Ti₃ON₃ (space group I4̄3m, No. 217) / r²SCAN / interband ε2 (3 eV) 7.7 / interband ε2 (5 eV) 7.5
Pt₂FeV (space group P4/mmm, No. 123) / r²SCAN / interband ε2 (3 eV) 19 / interband ε2 (5 eV) 8.1
GaAgLaCa (space group F4̄3m, No. 216) / r²SCAN / interband ε2 (0.5 eV) 27 / interband ε2 (0.75 eV) 27 / interband ε2 (1 eV) 25 / interband ε2 (1.25 eV) 19 / interband ε2 (1.5 eV) 15 / interband ε2 (2 eV) 22
AlLa₂Si₂ (space group Pbam, No. 55) / r²SCAN / interband ε2 (3 eV) 14 / interband ε2 (5 eV) 8.4
AlY₄Te₃ (space group Cmmm, No. 65) / r2SCAN+rVV10 / interband ε2 (3 eV) 6.0 / interband ε2 (5 eV) 8.5
In₃MgY₂ (space group Fmmm, No. 69) / r²SCAN / interband ε2 (0.5 eV) 42 / interband ε2 (0.75 eV) 37 / interband ε2 (1 eV) 26 / interband ε2 (1.25 eV) 25 / interband ε2 (1.5 eV) 20 / interband ε2 (2 eV) 23
3R-tantalum carbosulfide / r2SCAN+rVV10 / interband ε2 (0.5 eV) 56 / interband ε2 (0.75 eV) 23 / interband ε2 (1 eV) 6.6 / interband ε2 (1.25 eV) 3.2 / interband ε2 (1.5 eV) 2.6 / interband ε2 (2 eV) 2.6
Bi₂AuPd₆ (space group C2/m, No. 12) / r²SCAN / interband ε2 (3 eV) 13 / interband ε2 (5 eV) 7.0
Au13Zn3 (space group P4mm) / r²SCAN / interband ε2 (3 eV) 9.0 / interband ε2 (5 eV) 4.4
Ga₂AuAgBa (space group Imm2, No. 44) / r²SCAN / interband ε2 (0.5 eV) 23 / interband ε2 (0.75 eV) 29 / interband ε2 (1 eV) 33 / interband ε2 (1.25 eV) 31 / interband ε2 (1.5 eV) 30 / interband ε2 (2 eV) 21
Ga₃Rh₉Y₃Si₂ (space group P6̄2m, No. 189) / r²SCAN / interband ε2 (3 eV) 12 / interband ε2 (5 eV) 9.4
ScTe (scandium monotelluride) (space group P6₃/mmc, No. 194) / r²SCAN / interband ε2 (3 eV) 4.4 / interband ε2 (5 eV) 8.0